Calculated properties

formula & case & functional & result \\
\hline
AlAs & Be$_{Al}$, at the defect's most favorable μ limit & r2SCAN with HSE06 band edges & defect formation energy of the 0 charge state for E$_{F}$ at the valence band edge 1.06 eV; defect formation energy of the -1 charge state for E$_{F}$ at the valence band edge 1.16 eV \\
chalcopyrite MgGeP$_{2}$ & Ge$_{P}$ & HSE06 & E(+/0) - E$_{VBM}$ 0.41 eV; E$_{CBM}$ - E(+/0) 1.70 eV; E(0/−) - E$_{VBM}$ 1.05 eV; E$_{CBM}$ - E(0/−) 1.06 eV \\